1. Cs₃RbS₂ (space group P4̄m2), point defect Se_S, 1 in 16: GGA-PBEsol ΔE_sub 0.0 eV
2. cubic perovskite cesium strontium fluoride, point defect Cl_F, 1 in 21: SevenNet-0 (machine-learned potential) ΔE_sub 1.9 eV
3. Ru4Ni (space group Immm), (010) surface, 3.7 Å film: r²SCAN surface energy γ 3.0 J/m^2
4. Sc₂Te₃ (scandium(III) telluride) (space group R3̄), (112̄0)-oriented surface, 14.1 Å film: r²SCAN calculated minimum direct band gap 0.811 eV
5. Y2HfN3 (space group I4/mmm): GGA-PBEsol N(E) within ~0.2 eV of EF 0.181 states/eV per atom, modulus of rigidity (Hill average) 147.5 GPa, polycrystalline Young's modulus (Hill) 355.3 GPa, elastic tensor component C11 386.0 GPa, elastic tensor component C12 128.4 GPa, elastic tensor component C13 86.09 GPa
6. cotunnite hafnium dioxide (space group Pnma), point defect Gd_Hf, 6.25% Gd: PBEsol+SOC (remark: doubtful) total spin moment per cell 6.314 μ_B, highest spin moment of any atom 6.695 μ_B, largest single-atom μ_orb (magnitude) 0.019 μ_B
7. CdIn₂SnO₆ (space group R3), neutral point defect Cd_In (site 2 of 2), 30-atom cell: MVS (remark: doubtful: the moment doesn't fit the electron count, so bands are partly filled on this k-mesh) total spin moment per cell 1.107 μ_B, highest spin moment of any atom 0.130 μ_B
8. Mg₂CdZnSe₄ (space group P3m1): HSE06 mean atomic volume 26 Å3/atom
9. half-Heusler TiPtGe (space group F-43m), Li substituting for Ti, 1 in 8: MGGAC calculated width of the largest electronic gap close to EF 0.823 eV, calculated ε(lowest unoccupied) − ε(highest occupied) 0.000 eV
10. HfZr₂TaS₈ (space group C2/m), point defect Se_S (site 3 of 4), 1 in 16: rVV10 N(E) within ~0.4 eV of EF 0.310 states/eV per atom
11. Ca3Ag2Ga (space group P4/mmm): AM05 N(E) within ~0.4 eV of EF 0.593 states/eV per atom
12. ZnSnO₃ (zinc metastannate) (space group Pnc2), (010)-oriented surface, 15.6 Å film: rigid-ion Morse (force field) surface energy γ 1.6 J/m^2